First-principles data

| Compound | System | Method | Remark | Minimum non-bonding separation of adsorbate H from surface Ru [angstrom] | Largest change in d(Hf–N) from the free to the adsorbed molecule [angstrom] | Largest change in d(C–H) from the free to the adsorbed molecule [angstrom] |
|---|---|---|---|---|---|---|
| Hf(NEt2)4 adsorbed on Ru(0001), with a full layer of H in fcc hollows | undissociated, 0.63 molecules/nm² | r2SCAN+rVV10 | at best metastable, as a reacted form is lower in r2SCAN+rVV10 | 2.72 | 0.013 | 0.011 |